RPBE gives diffusion of the pair of substitutional As and a vacancy on Si sites along the (114)[1-10] symmetric tilt grain boundary in C11b MoSi2 (remark: not checked against measurements) a [1-10] migration barrier of 2.17 eV, a [22-1] migration barrier of 3.08 eV, an excess migration barrier over bulk for the easiest direction of 1.34 eV and a migration barrier in the easiest direction minus the bulk's, plus the segregation energy of -0.95 eV.
rev-vdW-DF2 predicts that an ordered monolayer of the alkyne C10H18 (R-C≡CH → RCC* + ½ H2, R = octyl) on bare Ir(111) (3.93 molecules per nm², 1 per cell) (remark: this kind of calculation missed its lab check; such tilts were far too large) has a chain tilt with respect to the substrate normal of 47 °.
r2SCAN molecular dynamics gives one impact of a neutral 50 eV Ar atom on H-passivated Si(111) (one H per top Si) after 5.2 per nm² of H-to-Cl exchange (0° incidence (along the normal), aimed 0.1 Å from the top Si atom, passing an H 1.5 Å above the top at 0.10 Å and an Si at the top at 0.10 Å, slab temperature 0 K, depths from the uppermost host atom, positive into the slab) (remark: one trajectory, not a mean) a projectile depth after 23.6 fs of -1.26 angstrom, a projectile depth after 31 fs of -0.65 angstrom, a projectile depth after 148.6 fs of 1.39 angstrom, a projectile depth after 249.8 fs of -0.15 angstrom, a projectile depth after 311.4 fs of -2.03 angstrom and a projectile depth after 390.6 fs of -4.60 angstrom.
HSE06 predicts that a near-interface carbon interstitial in SiO₂/4H-SiC(11-20) (6.3 Å into 4H-SiC from interface 2, configuration with 1 C + 2 Si neighbours in the +2 state and 1 C + 3 Si in the -2 state) (remark: one site in one model; this method missed its lab check) has a disproportionation energy U_eff for 2 D^q → D^(q+1) + D^(q−1), q = +1 of 0.70 eV, a disproportionation energy U_eff for 2 D^q → D^(q+1) + D^(q−1), q = 0 of 0.74 eV and a disproportionation energy U_eff for 2 D^q → D^(q+1) + D^(q−1), q = -1 of 0.45 eV.
HSE06-D3(BJ)//r2SCAN+rVV10 predicts that the reaction NiCl2(PMe3)2* + 2 H* (on O) → Ni vacancy holding 2 H + NiCl2(PMe3)2(g) at a top Ni atom (originally bonded to 5 O) on bare NiO(100) (1.38 nm² cell) (remark: not checked against measurements; another spin state is close in energy) has a desorption energy of the etching product of 2.54 eV.
PBEsol on HSE06 geometries gives Sc on Al's site next to interstitial H in wurtzite AlN (P63mc) (charge 0, spin 1/2, about Cs symmetry, nucleus: Al with 4 N at 1.88 to 1.90 Å, 3.95 Å from the atom with the most spin, mean of 2 alike) (remark: this charge is never the stable one) a ²⁷Al CQ of 1.63 MHz and a net unpaired spin inside the atomic Voronoi polyhedron of 0.012 electrons.
PBEsol on rescaled r2SCAN geometries gives an additional O atom in a-Ti₄₇N₃₃O₂₀ (ensemble average over cells, no zero-point contribution) (remark: not checked against measurements; the glass itself settled at a site, which makes this unsure; a cell of the glass isn't fully settled; the settled glass's own saddles weren't calculated, which makes the barrier unsure; a most stable site has a host atom moved to another place, and a lower one may have been missed; one hop may have a higher saddle; an unconverged hop may be higher; exchange with the host's own atoms wasn't searched, and may be easier; for H in metallic glasses such barriers are mostly above the measured ones; a learned potential made the glass) a diffusion energy barrier of 2.81 eV.
DD-r2SCAN + one-dimensional multiphonon theory with HSE06 coupling predicts that the P–vacancy complex (P_Si–V_C) in 4H-carborundum (cubic-like C and Si lattice sites, q = +1: m_tot = 0 μ_B, q = 0: m_tot = 1 μ_B, metastable geometry used for q = +1) (remark: the carrier changes its orbital on the way; from an extrapolated curve; other routes probably dominate; such values missed their lab check badly, and real capture can be far faster) has a direct NMP electron capture cross section, 300 K, charge state +1 of 2.7e-18 cm².